Simulation summary

[PBE] ScRuNi2O6 (space group R3) (remark: not the ground state; doubtful): net magnetization = 0.12 μB/atom
[r2SCAN] ordered GeS0.75Se1.25 (space group C2), under biaxial strain of +2% in the (001) plane, other dimensions fixed (remark: doubtful): effective mass of electrons = 1.05 mₑ
[MACE-MPA-0+D3(BJ) (machine-learned potential)] ordered Zr0.5Ti0.5S2 (space group P-3m1), under biaxial strain of +2.4% in the (0001) plane, other dimensions fixed: softest optical mode frequency at q = 0 (negative if unstable) = -79.62 cm⁻¹
[PBEsol] ZrWN (space group Cm): E_f = -0.91 eV per atom
[HSE06] GeCdZn4O6 (space group Cm): calculated band gap = 1.70 eV
[PBE] Al3PAs2 (space group P3m1), ε_[11-20] = -2%, uniaxial: E_strained − E_unstrained = 3.270 meV/atom, tension-positive uniaxial stress = -2.309 GPa
[SevenNet-0 (machine-learned potential)] RuCoAgAl (space group F-43m): softest optical mode frequency at q = 0 (negative if unstable) = 82.22 cm⁻¹
[PBE] Mn2PtPd (space group Pmmm), ε_[100] = +2.4%, uniaxial: net magnetization = 0.00 μB/atom
[PBEsol] CoNiGeSi (space group P21), under biaxial strain of +2% in the (001) plane, other dimensions fixed: electronic DOS in a window of about ±0.2 eV centered on the Fermi energy = 0.477 states/eV per atom, average in-plane stress (σxx + σyy)/2 (tensile > 0) = 7.472 GPa
[rVV10+U] BaPbFeBiO6 (space group F-43m): net magnetization = 0.34 μB/atom
[mBJ] wurtzite cadmium monosulfide: hole effective mass (harmonic mean over directions) = 0.586 mₑ; vs lab value: hole mass = 0.8 m_e (300 K)
[PET-OMat-S (machine-learned potential)] orthorhombic perovskite strontium hafnium oxide (space group Pnma): volume per atom = 13.9 Å³/atom
[PBE] SnMoSe4, 2D form, uniaxially strained in-plane by +1.6%, normal to a shortest lattice vector: lattice constant a = 3.421 Å, lattice constant b = 6.795 Å, ⟨dNN⟩ = 2.595 Å, geometric thickness (center to center of the outermost atoms) = 3.358 Å, shortest center-to-vertex distance in the Se coordination polyhedron = 2.529 Å, longest center-to-vertex distance in the Se coordination polyhedron = 2.869 Å
[LDA] rutile SnO2 (space group P42/mnm), +0.75% shear strain between [100] and [001] (remark: doubtful: it includes the strain energy of another functional's geometry): E_strained − E_unstrained = 0.178 meV/atom
[r2SCAN] BaSrHfSnO6 (space group P42/m) (remark: doubtful): hole effective mass (harmonic mean over directions) = 1.347 mₑ
[HSEsol] Bi3ScO6 (space group P3m1): calculated band gap = 2.33 eV